DFT results

BiSbO2F2 [Pnma] by r²SCAN+rVV10 → net spin moment 0.00 μ_B/atom
tetragonal Fe2VAl [I4/mmm, tetragonal] by r²SCAN → net spin moment 0.00 μ_B/atom
triclinic TlCa5Ge9O24 [P1, triclinic] by r²SCAN → net spin moment 0.00 μ_B/atom
AgPb2Nb3O10 [P3m1] by r²SCAN → net spin moment 0.00 μ_B/atom
orthorhombic sodium plumbite [Cmcm, orthorhombic] by HSEsol → net spin moment 0.00 μ_B/atom
NdRuGe [P4/nmm] by r²SCAN (remark: 4f moments left out) → net spin moment 0.00 μ_B/atom
monoclinic Li10Co(AsO4)4 [Pm, monoclinic] by r²SCAN+U → net spin moment 0.00 μ_B/atom
rhombohedral Ti9Au2Si2C4N2 [R-3m, rhombohedral] by r²SCAN → net spin moment 0.00 μ_B/atom
orthorhombic yttrium disilicate [Pcca, orthorhombic] by GGA-PBEsol → net spin moment 0.00 μ_B/atom
zinc-blende calcium telluride by r²SCAN+rVV10 → net spin moment 0.00 μ_B/atom
Cu3Au-type Mn3Ge by r²SCAN → net spin moment 0.00 μ_B/atom; vs observed: Mn3Ge (D0_22, I4/mmm): saturation moment per atom 0.23 μB (298 K, composition Mn3.4Ge)
orthorhombic Mg5Sn2 [Ibam, orthorhombic] by r²SCAN → net spin moment 0.00 μ_B/atom
monoclinic Ta2SiTe4 [P21/c, monoclinic] by r²SCAN+rVV10 → net spin moment 0.00 μ_B/atom
orthorhombic SrTe2O7 [P212121, orthorhombic] by r²SCANh → net spin moment 0.00 μ_B/atom
trigonal Ra2Zr6N9 [P-3, trigonal] by r²SCAN → net spin moment 0.00 μ_B/atom
triclinic MgNbO3 [P-1, triclinic] by r²SCAN → net spin moment 0.00 μ_B/atom